Computed values

* NiAu$_2$Zn in P4/mmm, tetragonal, neutral Ni$_{\mathrm{Au}}$, calculated in a cell of 32 atoms: HISS density of electronic states g(E) within roughly 0.4 eV on either side of the Fermi level 0.221 states/eV per atom
* Cd6SSe5 in Cmmm: LAK (remark: doubtful: the average over energy may be far from the value at the Fermi level itself, and can even change the other way) density of electronic states g(E) within roughly 0.4 eV on either side of the Fermi level 0.110 states/eV per atom
* TiMoGe$_4$ in C2/m, monoclinic, Zr$_{\mathrm{Ti}}$, 1/6 substitution: HSEsol density of electronic states g(E) within roughly 0.4 eV on either side of the Fermi level 0.272 states/eV per atom
* Ca$_2$Pd$_4$Ga$_3$Sb in P-4m2, tetragonal, neutral v$_{\mathrm{Ca}}$, calculated in a cell of 30 atoms: r²SCAN density of electronic states g(E) within roughly 0.4 eV on either side of the Fermi level 0.421 states/eV per atom
* Hf$_4$ZnInN$_2$ in P-6m2, hexagonal, neutral v$_{\mathrm{N}}$, calculated in a cell of 32 atoms: r²SCAN density of electronic states g(E) within roughly 0.4 eV on either side of the Fermi level 0.415 states/eV per atom
* Nb6SnS8 in P-3, neutral S vacancy (6-fold site), 30-atom cell: GGA-PBEsol (remark: doubtful) density of electronic states g(E) within roughly 0.4 eV on either side of the Fermi level 0.346 states/eV per atom
* Te in Pm-3m, Sb substituting for Te, 1 in 64: rev-vdW-DF2 density of electronic states g(E) within roughly 0.4 eV on either side of the Fermi level 0.572 states/eV per atom
* WSi$_7$GeC$_7$ in Cm, monoclinic, well-separated dopants: r2SCAN+SOC density of electronic states g(E) within roughly 0.4 eV on either side of the Fermi level 0.185 states/eV per atom
* orthorhombic MnAl$_6$, Cd$_{\mathrm{Al}}$ (site 1 of 3), 1/36 substitution: GGA-PBEsol density of electronic states g(E) within roughly 0.4 eV on either side of the Fermi level 0.371 states/eV per atom
* MgRuAs in Pnma, orthorhombic, Al$_{\mathrm{As}}$, 1/8 substitution: r2SCAN-L density of electronic states g(E) within roughly 0.4 eV on either side of the Fermi level 0.443 states/eV per atom
* Ta$_2$Nb$_2$V$_3$C$_7$ in R-3m, rhombohedral: mBEEF density of electronic states g(E) within roughly 0.4 eV on either side of the Fermi level 0.459 states/eV per atom
* Y$_3$Sc$_3$IrTe$_2$ in P31m, trigonal: HSE density of electronic states g(E) within roughly 0.4 eV on either side of the Fermi level 0.695 states/eV per atom
* Ta2NbWCo8 in P3m1, neutral Co vacancy (site 4 of 4), 36-atom cell: GGA-PBEsol density of electronic states g(E) within roughly 0.4 eV on either side of the Fermi level 1.428 states/eV per atom, spin polarisation near the Fermi level -3.79 %, net spin magnetization integrated over the cell 5.871 μ_B, maximum atom-resolved spin moment 0.769 μ_B
* Y$_3$Co$_3$In in Cmcm, orthorhombic: r2SCAN+rVV10 density of electronic states g(E) within roughly 0.4 eV on either side of the Fermi level 0.846 states/eV per atom, spin polarisation near the Fermi level -26.96 %, maximum atom-resolved spin moment 1.328 μ_B
* Mg$_5$Ni in P-62m, hexagonal, Sn$_{\mathrm{Mg}}$ (next to 10 Mg and 2 Ni), 1/30 substitution: HSE density of electronic states g(E) within roughly 0.4 eV on either side of the Fermi level 0.312 states/eV per atom
* Zr5Ga2C3 in C2/m: r²SCAN density of electronic states g(E) within roughly 0.4 eV on either side of the Fermi level 0.295 states/eV per atom
* RuIr$_5$ in Cmmm, orthorhombic, neutral v$_{\mathrm{Ir}}$ (site 1 of 3), calculated in a cell of 36 atoms: MS-PBEl density of electronic states g(E) within roughly 0.4 eV on either side of the Fermi level 0.933 states/eV per atom
* Y$_3$Ni$_2$AuIn$_3$ in P31m, trigonal: GGA-PBEsol density of electronic states g(E) within roughly 0.4 eV on either side of the Fermi level 0.626 states/eV per atom
* ScCoH$_3$ in Cmcm, orthorhombic, neutral v$_{\mathrm{H}}$ (4-fold site), calculated in a cell of 40 atoms: LDA (remark: doubtful: the average over energy may be far from the value at the Fermi level itself, and can even change the other way) density of electronic states g(E) within roughly 0.4 eV on either side of the Fermi level 0.267 states/eV per atom
* La$_2$IrNi$_4$Sb$_3$ in P-4m2, tetragonal: HSE density of electronic states g(E) within roughly 0.4 eV on either side of the Fermi level 0.625 states/eV per atom
* SrNiGe$_2$ in R-3m, rhombohedral, neutral v$_{\mathrm{Ge}}$, calculated in a cell of 32 atoms: r²SCAN density of electronic states g(E) within roughly 0.4 eV on either side of the Fermi level 0.362 states/eV per atom
* Mg4Bi3 in I-43d: r²SCAN density of electronic states g(E) within roughly 0.4 eV on either side of the Fermi level 0.482 states/eV per atom
* Ba$_2$TiRuO$_6$ in P4/mmm, tetragonal: GGA-PBEsol density of electronic states g(E) within roughly 0.4 eV on either side of the Fermi level 0.352 states/eV per atom, spin polarisation near the Fermi level 1.43 %, maximum atom-resolved spin moment 0.146 μ_B
* Hf6Ir5Rh in P-1: rev-vdW-DF2 density of electronic states g(E) within roughly 0.4 eV on either side of the Fermi level 0.474 states/eV per atom